DFT results

Si, complex formed by O at an interstitial site and substitutional Te, charge +2, atom: Te with 4 Si at 2.57 to 2.63 Å and 1 O at 3.04 Å, part of the defect by HSE06 ΔSCF on r2SCAN geometries (remark: such values missed their lab check, which had only other elements; one k-point can split like atoms by about 0.3 eV) → Te 3d BE shift referenced to the tellurium-on-silicon defect with charge +2 -0.16 eV